Task: estimate the r²SCAN result for rhombohedral Ba3 Na1 Nb1 O6 (R-3c, rhombohedral).
Answer: bulk modulus B 92 GPa

Q: What does r²SCAN give for orthorhombic Ni5 Ta1 (Cmmm, orthorhombic)?
A: The bulk modulus B is 234 GPa.

Q: What does r²SCAN give for monoclinic Ag1 Al3 Sr2 (Cm, monoclinic)?
A: The bulk modulus B is 46 GPa.

Task: estimate the r²SCAN+rVV10 result for orthorhombic Ca5 Sn2 Te2 (Cmce, orthorhombic).
Answer: bulk modulus B 42 GPa

Q: What does r²SCAN give for hexagonal Sn6 Ti6 Zr1 (P6/mmm, hexagonal)?
A: The bulk modulus B is 99 GPa.

Q: What does r²SCAN give for tetragonal Bi1 Co2 Ga1 Nb2 (I-42d, tetragonal)?
A: The bulk modulus B is 163 GPa.

Q: What does r²SCAN give for rhombohedral Bi1 Lu1 O2 (R-3m, rhombohedral)?
A: The bulk modulus B is 121 GPa.

Task: estimate the r²SCAN result for monoclinic Ba3 P6 Si4 (P21/m, monoclinic).
Answer: bulk modulus B 55 GPa